Calculated properties

TaNb2Ge6 in C222 | GGA-PBE (remark: doubtful: it includes the strain energy of another functional's geometry) | mixing enthalpy with respect to P3212 TaGe2 and P3212 NbGe2: -0.949 meV/atom